surface reaction CH3N(C)CH2CNCH_ads → CH3N(C)CH2CNC_ads + H_ads on single-crystal Co(0001)
functional: rev-vdW-DF2
d(C–H) at the transition state for the bond being cleaved: 1.60 angstrom
imaginary frequency of the transition state (magnitude, rigid slab): 697 1/cm
net Bader charge of the adsorbate at the transition state: -1.04 e
zero-point energy correction to the forward activation energy: -0.11 eV

cleavage of cyclo[C(CH2)CHCHCHCH]* to cyclo[C(CH)CHCHCHCH]* + H* on HfSi(210), Si termination, with axis lengths b < c < a
functional: rev-vdW-DF2
d(C–H) at the transition state for the bond being cleaved: 1.60 angstrom
imaginary frequency of the transition state (magnitude, rigid slab): 1163 1/cm
net Bader charge of the adsorbate at the transition state: -1.60 e
zero-point energy correction to the forward activation energy: -0.17 eV

Rh(CH2CHCH2)3* → Rh(CH2CHCH2)2(CH2CHCH)* + H* on Rh(211) precovered with 7.9 NH/nm², 1.78 nm² surface supercell
functional: rev-vdW-DF2
remark: the layer rearranges into a higher form than its reference, and a lower one may exist; the barrier may be too low, as DFT didn't follow the whole path
d(C–H) at the transition state for the bond being cleaved: 1.56 angstrom
imaginary frequency of the transition state (magnitude, rigid slab): 728 1/cm
net Bader charge of the adsorbate at the transition state: -0.50 e
zero-point energy correction to the forward activation energy: -0.21 eV

reaction Ni(EtCp)2* → Ni(cyclo[C(CHCH3)CHCHCHCH])(EtCp)* + H* on Al-terminated Ni2Al3(10-11)
functional: rev-vdW-DF2
d(C–H) at the transition state for the bond being cleaved: 1.73 angstrom
imaginary frequency of the transition state (magnitude, rigid slab): 680 1/cm
net Bader charge of the adsorbate at the transition state: -1.42 e
zero-point energy correction to the forward activation energy: -0.17 eV

CH2CCHCC(ads) → CHCCHCC(ads) + H(ads) on Al-terminated NiAl(100)
functional: rev-vdW-DF2
d(C–H) at the transition state for the bond being cleaved: 1.70 angstrom
imaginary frequency of the transition state (magnitude, rigid slab): 835 1/cm
net Bader charge of the adsorbate at the transition state: -3.53 e
zero-point energy correction to the forward activation energy: -0.16 eV

reaction TiCpCl3* → Ti(cyclo[CCHCHCHCH])Cl3* + H* on Al-terminated Al3Ti(110) precovered with 5.0 C2H5 per nm², 1.4 nm² surface supercell
functional: rev-vdW-DF2
remark: the layer rearranges into a higher form than its reference, and a lower one may exist
d(C–H) at the transition state for the bond being cleaved: 1.58 angstrom
imaginary frequency of the transition state (magnitude, rigid slab): 1221 1/cm
zero-point energy correction to the forward activation energy: -0.19 eV

(CH3)3CNH2* → CH3C(CH2)(CH3)NH2* + H* on Mo(110) precovered with 10.7 NH/nm², 1.12 nm² surface supercell
functional: rev-vdW-DF2
d(C–H) at the transition state for the bond being cleaved: 1.57 angstrom
imaginary frequency of the transition state (magnitude, rigid slab): 781 1/cm
net Bader charge of the adsorbate at the transition state: -0.40 e
zero-point energy correction to the forward activation energy: -0.15 eV

splitting of surface-bound CH3CNCH3 into surface-bound CH3CNCH2 and one hydrogen adatom on the nickel/silicon-terminated (010) face of NiSi (b the shortest axis, c the longest)
functional: rev-vdW-DF2
d(C–H) at the transition state for the bond being cleaved: 1.60 angstrom
imaginary frequency of the transition state (magnitude, rigid slab): 794 1/cm
net Bader charge of the adsorbate at the transition state: -1.54 e
zero-point energy correction to the forward activation energy: -0.16 eV

cyclo[CH2CH2CH2CH2CH2]* + * → cyclo[CH2CH2CH2CH2CH]* + H* on Al/Cu-terminated CuAl(001) of the η2 phase, Miller indices referred to axes with b < c < a
functional: rev-vdW-DF2
d(C–H) at the transition state for the bond being cleaved: 1.59 angstrom
imaginary frequency of the transition state (magnitude, rigid slab): 1086 1/cm
net Bader charge of the adsorbate at the transition state: -0.60 e
zero-point energy correction to the forward activation energy: -0.17 eV

reaction CH2CC(O)O* + O* → CHCC(O)O* + OH* on the Ir(100) surface
functional: rev-vdW-DF2
d(C–H) at the transition state for the bond being cleaved: 1.49 angstrom
length of the forming H-O bond in the transition state: 1.12 angstrom
imaginary frequency of the transition state (magnitude, rigid slab): 870 1/cm
net Bader charge of the adsorbate at the transition state: -1.43 e
zero-point energy correction to the forward activation energy: -0.14 eV

the reaction CH3CH(CH3)OH* → CH3CH(CH2)OH* + H* on Ru(0001) precovered with 1.9 chd per nm², 1.59 nm² cell, chd: 1,3-cyclohexadiene
functional: rev-vdW-DF2
d(C–H) at the transition state for the bond being cleaved: 1.53 angstrom
imaginary frequency of the transition state (magnitude, rigid slab): 976 1/cm
net Bader charge of the adsorbate at the transition state: -0.17 e
zero-point energy correction to the forward activation energy: -0.16 eV

reaction Ti(CH3)2Cp2* → Ti(CH2)(CH3)Cp2* + H* on Si-terminated C54-TiSi2(111) precovered with 2.8 (Cp) per nm², 1.82 nm² surface supercell
functional: rev-vdW-DF2
remark: the layer rearranges into a higher form than its reference, and a lower one may exist
d(C–H) at the transition state for the bond being cleaved: 1.49 angstrom
imaginary frequency of the transition state (magnitude, rigid slab): 1075 1/cm
net Bader charge of the adsorbate at the transition state: -0.67 e
zero-point energy correction to the forward activation energy: -0.10 eV